Calculated properties

DFT (r2SCAN) predicts that monoclinic Bi2Pd7Te2 [C2/m] has a 400–700 nm absorption cross section per volume of a sphere in water in the small-particle limit of 17 μm²/μm³ and a 700–1350 nm absorption cross section per volume of a sphere in water in the small-particle limit of 5.7 μm²/μm³.
DFT (r2SCAN) predicts that tetragonal Tl3CdSr4 [I4/mmm] has a 400–700 nm absorption cross section per volume of a sphere in water in the small-particle limit of 35 μm²/μm³ and a 700–1350 nm absorption cross section per volume of a sphere in water in the small-particle limit of 5.3 μm²/μm³.
r2SCAN+rVV10 predicts that Ca2GaBiP [P21/m] has a 400–700 nm absorption cross section per volume of a sphere in water in the small-particle limit of 10 μm²/μm³ and a 700–1350 nm absorption cross section per volume of a sphere in water in the small-particle limit of 3.6 μm²/μm³.
DFT (r2SCAN) predicts that tetragonal AuPt3Sr2Ge4 [P-4m2] has a 400–700 nm absorption cross section per volume of a sphere in water in the small-particle limit of 28 μm²/μm³ and a 700–1350 nm absorption cross section per volume of a sphere in water in the small-particle limit of 5.3 μm²/μm³.
DFT (r2SCAN) predicts that cubic CuNiMgSc [F-43m] has a 400–700 nm absorption cross section per volume of a sphere in water in the small-particle limit of 27 μm²/μm³ and a 700–1350 nm absorption cross section per volume of a sphere in water in the small-particle limit of 5.8 μm²/μm³.
DFT (r2SCAN) predicts that orthorhombic Au6Pd5Ca [Cmmm] has a 400–700 nm absorption cross section per volume of a sphere in water in the small-particle limit of 19 μm²/μm³ and a 700–1350 nm absorption cross section per volume of a sphere in water in the small-particle limit of 6.3 μm²/μm³.
DFT (r2SCAN) gives tetragonal Ag2BaP2 [I4/mmm] a 400–700 nm absorption cross section per volume of a sphere in water in the small-particle limit of 12 μm²/μm³ and a 700–1350 nm absorption cross section per volume of a sphere in water in the small-particle limit of 3.4 μm²/μm³.
DFT (r2SCAN) gives tetragonal NbYSi [P4/nmm] a 400–700 nm absorption cross section per volume of a sphere in water in the small-particle limit of 12 μm²/μm³ and a 700–1350 nm absorption cross section per volume of a sphere in water in the small-particle limit of 5.0 μm²/μm³.
DFT (r2SCAN) gives tetragonal AgPd4Sc5 [P4/mmm] a 400–700 nm absorption cross section per volume of a sphere in water in the small-particle limit of 31 μm²/μm³ and a 700–1350 nm absorption cross section per volume of a sphere in water in the small-particle limit of 6.7 μm²/μm³.
DFT (r2SCAN) predicts that hexagonal ZnZr5Ge3 [P63/mcm] has a 400–700 nm absorption cross section per volume of a sphere in water in the small-particle limit of 14 μm²/μm³ and a 700–1350 nm absorption cross section per volume of a sphere in water in the small-particle limit of 5.7 μm²/μm³.
DFT (r2SCAN) gives LaRh6Ge3Si [P-6m2] a 400–700 nm absorption cross section per volume of a sphere in water in the small-particle limit of 13 μm²/μm³ and a 700–1350 nm absorption cross section per volume of a sphere in water in the small-particle limit of 4.4 μm²/μm³.
DFT (r2SCAN) predicts that Ba2Ag2Au [C2/m] has a 400–700 nm absorption cross section per volume of a sphere in water in the small-particle limit of 36 μm²/μm³ and a 700–1350 nm absorption cross section per volume of a sphere in water in the small-particle limit of 8.1 μm²/μm³.
DFT (r2SCAN) gives trigonal AlGa7Zn4 [P-3m1] a 400–700 nm absorption cross section per volume of a sphere in water in the small-particle limit of 3.9 μm²/μm³ and a 700–1350 nm absorption cross section per volume of a sphere in water in the small-particle limit of 1.9 μm²/μm³.
DFT (r2SCAN) gives cubic BiCuPd2 [Fm-3m] a 400–700 nm absorption cross section per volume of a sphere in water in the small-particle limit of 15 μm²/μm³ and a 700–1350 nm absorption cross section per volume of a sphere in water in the small-particle limit of 8.3 μm²/μm³.
DFT (r2SCAN) gives Rh5Cu [P4/mmm] a 400–700 nm absorption cross section per volume of a sphere in water in the small-particle limit of 7.5 μm²/μm³ and a 700–1350 nm absorption cross section per volume of a sphere in water in the small-particle limit of 1.6 μm²/μm³.
DFT (r2SCAN) gives tetragonal CuIr3Y2Ge4 [P-4m2] a 400–700 nm absorption cross section per volume of a sphere in water in the small-particle limit of 23 μm²/μm³ and a 700–1350 nm absorption cross section per volume of a sphere in water in the small-particle limit of 4.9 μm²/μm³.